First-principles data

CeLaCs₂Se₄ (space group P3̄m1)
functional: r2SCAN+rVV10
nearest neighbours (Ce–Se): 3.01 Å
nearest neighbours (La–Se): 3.03 Å
nearest neighbours (Cs–Se): 3.61 Å